Simulation summary

the RPA on parting layers (on PBEsol's orbitals, with r2SCAN+rVV10's spacing and relaxation) run on NaSnP (R3m) finished: exfoliation energy by the RPA = 64.3 meV/Å²